Simulation summary

formula  system  theory  remark  result
model SiOCH: methylated a-SiO2, 2.8 Si-CH3 nm⁻², 1.4 OH nm⁻²  (1,3-cyclohexadiene)(methylcyclopentadienyl)iridium adsorbed, 1.45 nm² cell  transition-state theory on r²SCAN+rVV10  not checked against measurements; one patch of a glass that a learned potential made; the slab may have a lower form  Arrhenius activation energy of molecular desorption at 250 °C 0.69 eV; log10 of the prefactor of molecular desorption in s⁻¹ at 250 °C 17.8; log10 k_des (k_des in s⁻¹) for desorption of the intact molecule at 150 °C 9.6; log10 k_des (k_des in s⁻¹) for desorption of the intact molecule at 250 °C 11.1; log10 k_des (k_des in s⁻¹) for desorption of the intact molecule at 350 °C 12.2; log10 k_des (k_des in s⁻¹) for desorption of the intact molecule at 450 °C 12.9
pristine Cu(111)  reaction HfCp2Me2 → HfC11H13* + CH3* (HfCp2Me2 = bis(cyclopentadienyl)dimethylhafnium) at a full inhibitor layer of aniline (bound by aniline → C6H6N* + ½ H2; 5.4 per nm²), 1.48 nm² cell, gas at 10 Pa  transition-state theory on rev-vdW-DF2//r²SCAN+rVV10  not checked against measurements; a surface atom is drawn up, over an unknown barrier; from a constrained structure, not a true saddle; the top may be a constrained point on the way into the layer; with estimated vibrations  base-10 logarithm of the unimolecular rate constant from the adsorbed state in s⁻¹ at 250 °C -28.6
hydroxylated monoclinic HfO2(-111), with 2.3 terminal OH and 2.3 bridging OH per nm²  reaction C4H9S* + H* → BuSH at a full inhibitor layer of butanethiol (bound by BuSH + OH* → C4H9S* + H2O; 3.8 per nm²), 1.31 nm² cell  ωB97M-V//r²SCAN+rVV10  r2SCAN+rVV10 missed its lab check on layers' densities and losses  ΔE_rxn to the adsorbed products 0.67 eV; ΔE_rxn (separated products) 2.07 eV; energy cost of desorbing the volatile by-product 1.40 eV
bare TiN(100) surface  reaction C2H2N3* + H2 → triazole + H* at a full inhibitor layer of 1,2,4-triazole (bound by triazole → C2H2N3* + ½ H2; 5.6 per nm²), 1.78 nm² cell, gas at 10 Pa  transition-state theory on rev-vdW-DF2//r²SCAN+rVV10  r2SCAN+rVV10 missed its lab check on layers' densities and losses; a higher saddle may lie on the way; the loss may only thin the layer; the top comes before the co-reactant splits  log10 of the site-normalised net rate (s⁻¹) at 150 °C, parallel reactions not considered -14.4; log10 of the site-normalised net rate (s⁻¹) at 250 °C, parallel reactions not considered -10.1; log10 of the site-normalised net rate (s⁻¹) at 350 °C, parallel reactions not considered -7.3; log10 of the site-normalised net rate (s⁻¹) at 450 °C, parallel reactions not considered -5.4